Simulation summary

compound  case  functional  ⟨r(Cu–N_ring)⟩ [Å]  average Cu–Ow bond distance [Å]  number of H-bonds donated by the solute to the outer waters  no. of H-bonds accepted from outer H₂O
[Cu(C10H8N2)(H2O)4]²⁺ in aqueous solution  octahedral, doublet, ligand bound by 2 ring N; ligand, in any protonation state: 2,2′-bipyridine  B3LYP-D4/C-PCM with 12 explicit outer waters  2.015  2.252  7  3